Computed values

When CaMgTe2 in P4/nmm is calculated with r²SCAN+rVV10, the magnetization M is 0.00 μ_B/atom.
We ran r²SCAN+rVV10 on SnF4 in I4/mmm and found that its magnetization M is 0.00 μ_B/atom.
When Na$_{2}$CaMgF$_{6}$ in R3 is calculated with r²SCAN0, the magnetization M is 0.00 μ_B/atom.
We ran r²SCAN on Np2IrGa8 in P4/mmm and found that its magnetization M is 0.00 μ_B/atom.